DFT results

monoclinic BiSn3In [P21/m]
functional: r2SCAN+rVV10
formation energy: 0.11 eV per atom

orthorhombic Pd3Ti2 [Cmcm]
functional: PBEsol
formation energy: -0.62 eV per atom

monoclinic In4Te3S2 [C2/m]
functional: r2SCAN+rVV10
formation energy: -0.49 eV per atom

orthorhombic PdNb3 [Cmmm]
functional: PBEsol
formation energy: -0.17 eV per atom

Ag7Al3 [C2/m]
functional: r2SCAN
formation energy: -0.03 eV per atom

orthorhombic AlNb4C2 [Cmcm]
functional: r2SCAN
formation energy: -0.55 eV per atom

tetragonal CuBaTeF [P4/nmm], no spin
functional: HSE06
formation energy: -2.14 eV per atom

tetragonal ZnCuAgSiTe4 [I-4]
functional: HSE06
formation energy: -0.31 eV per atom

orthorhombic AlNdCaO4 [Cmcm]
functional: r2SCAN+rVV10
formation energy: -3.54 eV per atom

β-Ge3N4 [P63/m]
functional: PBEsol
formation energy: -0.16 eV per atom
experiment: Ge3N4 (phase not stated): formation enthalpy -65.3 kJ/mol (298 K)

orthorhombic ZnSr4 [Cmcm]
functional: r2SCAN
formation energy: -0.08 eV per atom

rhombohedral W6NdSe8 [R-3]
functional: r2SCAN+rVV10
formation energy: -0.61 eV per atom

trigonal ThAlSbO6 [P312]
functional: HSE06
formation energy: -2.76 eV per atom

monoclinic VPaO5 [C2/c]
functional: r2SCAN+U
formation energy: -3.14 eV per atom

orthorhombic Cd2MgTe3 [Cmc21]
functional: r2SCAN
formation energy: -0.73 eV per atom

SrCaFeO3Cl [P4/nmm]
functional: r2SCAN
formation energy: -2.61 eV per atom